With r²SCAN, we obtain for Au substituting for Si at the Σ13 (510)[001] symmetric tilt grain boundary in diamond-cubic Si (substituting for Si 0.9 Å from the boundary plane, charge 0, one solute atom per 1.51 nm²) (remark: not checked against measurements) a solute binding energy relative to a substitutional site in bulk Si, negative if bound of -0.73 eV.